Formula  System  Functional  Remark  Adsorption energy of the intact molecule, negative when bound [eV]
amorphous SiO2 with 4.1 OH/nm²  MoO2Cl2 adsorbed on a full inhibitor layer of (diethylamino)trimethylsilane (bound by SiMe3(NEt2) + H* → SiC3H9* + C4H11N; 2.8 per nm²), supercell area of 1.45 nm²  rev-vdW-DF2//r2SCAN+rVV10  not checked against measurements; one patch of a glass that a learned potential made; the slab has a lower form  -0.38
Ru (0001), bare  butylamine adsorbed, supercell area of 1.01 nm²  optB88-vdW//r2SCAN+rVV10  not checked against measurements  -1.65
amorphous Al2O3 with 7.2 OH/nm²  tetrakis(dimethylamido)hafnium adsorbed on a full inhibitor layer of (dimethylamino)trimethylsilane (bound by SiMe3(NMe2) + H* → SiC3H9* + C2H7N; 2.7 per nm²), supercell area of 1.11 nm²  HSE06-D3(BJ)//r2SCAN+rVV10  not checked against measurements; one patch of a glass that a learned potential made; the slab has a lower form  -0.86
amorphous Si3N4 with 4.3 NH2 and 4.3 NH per nm²  SiH2I2 adsorbed, 1.16 nm² cell  r2SCAN+rVV10  not checked against measurements; one patch of a glass that a learned potential made; the adsorbed molecule has a nearly broken bond; the slab has a lower form  -1.04